compound  symmetry  method  result
C3H11ClNOP  P-1  HSE06  theoretical band gap E_g 6.6 eV
YP3O9  C2221  r2SCAN  bulk modulus K 82 GPa
orthorhombic ScPtSi (scandium platinum silicide)  Pnma  r2SCAN  second-order elastic constant C11 226 GPa; second-order elastic constant C12 86.0 GPa; second-order elastic constant C13 98.5 GPa; second-order elastic constant C22 274 GPa; second-order elastic constant C23 164 GPa; second-order elastic constant C33 276 GPa
Rb2NaBiCl6  P21/c  r2SCAN+rVV10  electron m* (∥ b) 0.70 m_e; conduction-band effective mass 25° off the bc-plane normal 0.93 m_e; electron effective mass at 6° from [10−1] 1.9 m_e
monoclinic Ba-Ca-Ag compound Ba2Ca3Ag2  C2/m  r2SCAN  second-order elastic constant C46 1.4 GPa
rhombohedral CdInPS  R3m  GW (G0W0 from r2SCAN)  theoretical band gap E_g 1.7 eV
monoclinic Pd-Au-Bi compound Pd3Au2Bi2  C2/m  r2SCAN  4d orbital population per Pd atom (occupied states) 9.4; DOS-weighted average of E − E_F over occupied Pd 4d states -2.80 eV; 5d orbital population per Au atom (occupied states) 9.7; DOS-weighted average of E − E_F over occupied Au 5d states -4.24 eV; 6s orbital population per Bi atom (occupied states) 1.8; DOS-weighted average of E − E_F over occupied Bi 6s states -11.02 eV
tetragonal K2MgB4N4H20  I41/a  r2SCAN  energy spacing of the two uppermost valence bands 0.00 eV